Hf6Ni8Be15 [Fm-3m] | r2SCAN meta-GGA | magnetic moment per atom 0.00 μ_B/atom
Li6BAs3 [R-3c] | r2SCAN+D4, averaged at 300 K | average hole effective mass 0.98 m_e
LaCuO3 [R-3c], wavelength: 633, thickness: 10 | DFT (PBEsol) | b* 15 | CIELAB chroma C*ab 15 | solar absorptivity of a planar surface 52 % | light transmittance τv of a layer of thickness 10 nm under daylight illumination 61 % | width of the energy window where the principal components of Re ε differ in sign 0.00 eV | polarised reflectance contrast ΔR at 633 nm 2 points
Ca6Y2NiGe [Amm2] | r2SCAN meta-GGA | magnetic moment per atom 0.08 μ_B/atom
CsTl7(TeO3)4 [Pc] | r2SCAN+rVV10 | V/N 20.3 A^3/atom
RhTe3 [C2/m] | r2SCAN+D4, from the Fermi surface | direction-averaged plasma frequency 2.71 eV
Rb3AgPdO4 [C2/m] | HSE06 hybrid DFT | theoretical direct gap Eg^dir 1.57 eV
CaSnN2 [P6_3/mmc] | r2SCAN meta-GGA | magnetic moment per atom 0.00 μ_B/atom
NbBeB [P-6m2] | PBEsol, quasi-harmonic to first order | average linear thermal expansion coefficient at 300 K (PBEsol) 5.3 ppm/K | DFT-PBEsol average linear TEC in the range 300–1000 K 7.0 ppm/K | thermodynamic Gruneisen parameter γth from PBEsol at T = 300 K 1.38 | PBEsol temperature derivative of pressure at constant volume at 300 K 3.71 MPa/K
LaPSeS3 [Pnnm] | r2SCAN+rVV10 | V/N 24.8 A^3/atom
Pt2Cu2BeSi [P4/mmm] | r2SCAN meta-GGA | crystallographic density Dx 12.31 g/cm^3 | formation energy ΔEcp relative to the most competing phases 247 meV atom⁻¹ | energy of cohesion 4.85 eV per atom | N(EF) 0.31 per eV per atom
Cs2TeSe2 [Imm2] | r2SCAN+rVV10 | formation energy ΔEcp relative to the most competing phases 21 meV atom⁻¹
RhPSe [P213] | r2SCAN meta-GGA | ion-clamped dielectric constant 17.47 | frequency of the lowest Γ-point optical mode 146 1/cm | highest zone-centre vibrational frequency including the LO shift 408 1/cm
LiGeSbTe3 [P31] | HSE06 hybrid DFT | theoretical band gap Eg 1.09 eV
LiSbS2 [C2/c] | HSE06 hybrid DFT | theoretical band gap Eg 0.92 eV
IrPt2B3 [P63/mmc] | DFT-LDA | TD-DFT optical penetration depth δp at λ = 30.4 nm 12.1 nm | TD-DFT optical penetration depth δp at λ = 58.4 nm 5.4 nm | TD-DFT reflectivity R at λ = 30.4 nm 2.79 % | TD-DFT reflectivity R at λ = 58.4 nm 25.8 %